formula, system, functional, remark, E(+1/0) − EV(β-Ga₂O₃) [eV], transition level below conduction band of β-Ga2O3 (+1/0) [eV], Fermi level above the amorphous Al₂O₃ VBM at which charge states +1 and 0 have equal formation energy [eV], "EC − Et (+1/0, a-Al₂O₃) [eV]", E(+1/-1) − EV(β-Ga₂O₃) [eV], transition level below conduction band of β-Ga2O3 (+1/-1) [eV]
interstitial H defect near the a-Al₂O₃/β-Ga₂O₃ interface with (-201) orientation, "0.2 Å into the β-Ga2O3 from interface 1, bonded to 1 O at charge +1, bonded to 3 Al at charge -1", HSE, one site in one model; one charge is only metastable; includes a wider rearrangement of the stack; not converged with the cell's size; this method missed its lab check, 5.83, -1.63, 5.14, 0.29, 4.30, -0.11